{"formula": "the reaction AlH3(N(CH3)3)* → AlH3* + N(CH3)3* on Al-terminated θ-CuAl2(001) precovered with 6.2 I per nm²", "case": "1.46 nm² cell", "xc": "optB88-vdW//rev-vdW-DF2", "remark": "the same calculation in rev-vdW-DF2 missed its lab check on clean surfaces' barriers; the layer rearranges into a higher form than its reference, and a lower one may exist; the surface itself rearranges; no saddle, and the path may rise further", "peak energy of the proposed reaction pathway with respect to the adsorbed reactant [eV]": 0.95}
{"formula": "outward H diffusion at Mo(110)", "case": "least strongly bound atom of the H adlayer (10.7 nm⁻², 6 per cell), from its lowest-energy site within 2.15 Å below the surface to its lowest-energy adsorption site, other adatoms remaining on the surface", "xc": "BEEF-vdW on rescaled rev-vdW-DF2 geometries", "remark": "not checked against measurements; the saddle leads to a state with another adatom moved", "Ea (overall, without ZPE) [eV]": 0.02}